Calculated properties

We ran HSE06-D3//r2SCAN+rVV10 on AlCl bound to hydroxylated α-Al2O3(0001), areal density of bridging OH 15.3/nm² (molecularly adsorbed at 0.73 per nm²) (remark: not checked against measurements; partly dissociated, with a bond stretched by over 18%) and found that its adsorption energy (negative if bound) is -1.32 eV.
When NH3 adsorbed on bare wurtzite-phase ZnO(10-10) (molecularly adsorbed at 0.75 per nm²) is calculated with ωB97M-V//r2SCAN+rVV10, the adsorption energy (negative if bound) is -1.41 eV.
We ran r2SCAN+rVV10//rev-vdW-DF2 on adsorbed SiF3CH3 on the Mo–Si-terminated t-MoSi2(110) surface (t = tetragonal) (remark: the same calculation in rev-vdW-DF2 missed its lab check) and found that its adsorption energy E_ads (negative = bound) is -0.50 eV and its E_f (vs. CH4(g), SiH4(g), HF(g), H2(g)) is -4.62 eV.
We ran r2SCAN+rVV10 on CoCp(CO)2 adsorbed on a free monolayer of MoS2 (molecularly adsorbed at 0.72 per nm²) (remark: not checked against measurements) and found that its adsorption energy (negative if bound) is -0.53 eV.
When RuCp2 adsorbed on β-Si3N4(0001) with 6.0 OH and 6.0 NH per nm² (coverage 0.67 per nm², intact) is calculated with ωB97M-V//r2SCAN+rVV10 (remark: not checked against measurements; the surface is metastable, as it has a lower form), the adsorption energy (negative if bound) is -0.69 eV.
When BuSH adsorbed on amorphous Si2N2O with 1.7 NH2, 3.4 OH and 3.4 NH per nm² (coverage 0.85 per nm², intact) is calculated with RPBE-D3//r2SCAN+rVV10 (remark: not checked against measurements; one small patch, and a learned potential made the glass; the surface is metastable, as it has a lower form), the adsorption energy (negative if bound) is -0.70 eV.
We ran HSE06-D3//r2SCAN+rVV10 on SiHMe(OEt)2 adsorbed on α-cristobalite SiO2(101) with 4.9 single silanols per nm² (molecularly adsorbed at 0.61 per nm²) (remark: the same calculation in r2SCAN+rVV10 missed its lab check) and found that its adsorption energy (negative if bound) is -1.14 eV.
When CO2 adsorbed on Al-terminated RuAl(100) is calculated with RPBE//rev-vdW-DF2 (remark: the same calculation in rev-vdW-DF2 missed its lab check), the adsorption energy E_ads (negative = bound) is -0.90 eV and the E_f [H2O(g)/CH4(g)/H2(g) reference] is 1.12 eV.
When the CF3COOH/α-MoO3(010) adsorption system, bare surface (molecularly adsorbed at 0.77 per nm²) is calculated with rev-vdW-DF2//r2SCAN+rVV10 (remark: not checked against measurements), the adsorption energy (negative if bound) is -0.37 eV.
When MoF6 adsorbed on bare Rh(111) (coverage 1.01 per nm², intact) is calculated with vdW-DF2 (remark: the same calculation in r2SCAN+rVV10 missed its lab check), the adsorption energy (negative if bound) is -0.55 eV.
We ran rev-vdW-DF2//r2SCAN+rVV10 on SF6 on a Si(100)-(2×1) slab whose dimers each hold one NH2 and one H, with all NH2 on the same side of the row (molecularly adsorbed at 0.85 per nm²) (remark: not checked against measurements; at best metastable, as a reacted form is lower in r2SCAN+rVV10) and found that its adsorption energy (negative if bound) is -0.17 eV.
We ran HSE06-D3//r2SCAN+rVV10 on CO adsorbed on amorphous InGaZnO4 with 6.9 OH per nm² (coverage 0.86 per nm², intact) (remark: not checked against measurements; one small patch, and a learned potential made the glass; the surface is metastable, as it has a lower form; at best metastable, as a reacted form is lower in r2SCAN+rVV10; a bond of the surface opens) and found that its adsorption energy (negative if bound) is -0.45 eV.
When adsorbed Cl atom on CoAl(110) with mixed Al–Co termination is calculated with r2SCAN+rVV10//rev-vdW-DF2 (remark: the same calculation in rev-vdW-DF2 missed its lab check; the slab's lower magnetic state isn't used), the adsorption energy E_ads (negative = bound) is -3.99 eV and the formation energy ΔE_f with respect to gaseous HCl and H2 is -1.72 eV.
We ran r2SCAN+rVV10//rev-vdW-DF2 on HCN on CH-precovered Ir(111) (5.8 CH/nm²) (cell cross-section 1.03 nm^2) (remark: the same calculation in rev-vdW-DF2 missed its lab check on clean surfaces) and found that its adsorption energy E_ads (negative = bound) is -1.13 eV and its shift in adsorption energy vs. the clean surface (positive if weaker) is 0.54 eV.
We ran optB88-vdW//rev-vdW-DF2 on N(CH3)3 adsorbed on Al/Sc-terminated Al3Sc(111) (remark: the same calculation in rev-vdW-DF2 missed its lab check) and found that its adsorption energy E_ads (negative = bound) is -1.09 eV and its E_f [CH4(g)/NH3(g)/H2(g) reference] is 1.52 eV.
When SiH3Cl adsorbed on Ni/Si-terminated NiSi(111) precovered with 1.9 (Cp) per nm² (1.54 nm² cell) is calculated with optB88-vdW//rev-vdW-DF2 (remark: the same calculation in rev-vdW-DF2 missed its lab check on clean surfaces; an adsorbed state may be short-lived), the adsorption energy E_ads (negative = bound) is -0.50 eV.
When Al(C2H5)2F(ads) on Al3Ti(110) with Al termination is calculated with rev-vdW-DF2 (remark: this method missed its lab check; some starts fell apart, so it may be short-lived), the adsorption energy E_ads (negative = bound) is -1.39 eV and the formation energy referenced to solid Al and gas-phase CH4, HF and H2 is 0.12 eV.
When adsorbed SF6 on bare Cu(111) (molecularly adsorbed at 1.14 per nm²) is calculated with r2SCAN+rVV10 (remark: this method missed its lab check; at best metastable, as a reacted form is lower in r2SCAN+rVV10), the adsorption energy (negative if bound) is -0.27 eV.
We ran HSE06-D3//r2SCAN+rVV10 on NH3 adsorbed on hydroxylated monoclinic HfO2(001), with 7.6 bridging OH per nm² (coverage 0.95 per nm², intact) (remark: not checked against measurements) and found that its adsorption energy (negative if bound) is -1.13 eV.
When AlMe2Cl adsorbed on bare anatase TiO2(101) (molecularly adsorbed at 0.86 per nm²) is calculated with r2SCAN+rVV10 (remark: not checked against measurements; counts from the monomer, though the vapour can be largely dimers), the adsorption energy (negative if bound) is -2.13 eV.
When hexafluoroacetylacetone (enol) adsorbed on Ge(100)-(2×1), with one H on each dimer atom (molecularly adsorbed at 0.78 per nm²) is calculated with r2SCAN+rVV10 (remark: not checked against measurements), the adsorption energy (negative if bound) is -0.41 eV.
We ran r2SCAN+rVV10//rev-vdW-DF2 on Mo/N-terminated β-Mo2N(001) with adsorbed MoOBr3 (remark: the same calculation in rev-vdW-DF2 missed its lab check) and found that its adsorption energy E_ads (negative = bound) is -6.10 eV and its formation energy referenced to solid Mo and gas-phase HBr, H2O and H2 is -6.87 eV.
When MoOBr2 adsorbed on Mo(110) precovered with 8.9 C per nm² (1.12 nm² cell) is calculated with r2SCAN+rVV10//rev-vdW-DF2 (remark: the same calculation in rev-vdW-DF2 missed its lab check on clean surfaces; the surface itself rearranges; the layer rearranges into a higher form than its reference, and a lower one may exist; an adsorbed state may be short-lived; the layer has a lower arrangement that the search missed; may include a further rebuilding of the surface), the adsorption energy E_ads (negative = bound) is -6.09 eV.
When AlMe3 adsorbed on bare 4H-SiC(11-20) (coverage 0.93 per nm², intact) is calculated with RPA+rSE@PBEsol//r2SCAN+rVV10 (remark: not checked against measurements; counts from the monomer, though the vapour can be largely dimers), the adsorption energy (negative if bound) is -3.03 eV.
We ran optB88-vdW//rev-vdW-DF2 on Ru(C2H5)Cp(CO)2 adsorbed on Ru(0001) precovered with 3.1 C2H5 per nm² (1.59 nm² cell) (remark: the same calculation in rev-vdW-DF2 missed its lab check on clean surfaces) and found that its adsorption energy E_ads (negative = bound) is -2.75 eV and its shift in adsorption energy vs. the clean surface (positive if weaker) is -0.11 eV.
We ran rev-vdW-DF2 on Mo(CO)6 adsorbed on a bare NiAl(110) slab (molecularly adsorbed at 1.08 per nm²) (remark: the same calculation in r2SCAN+rVV10 missed its lab check; at best metastable, as a reacted form is lower in r2SCAN+rVV10) and found that its adsorption energy (negative if bound) is -0.70 eV.
We ran r2SCAN+rVV10 on H2O2 adsorbed on bare W(110) (coverage 0.88 per nm², intact) (remark: this method missed its lab check; at best metastable, as a reacted form is lower in r2SCAN+rVV10) and found that its adsorption energy (negative if bound) is -1.02 eV.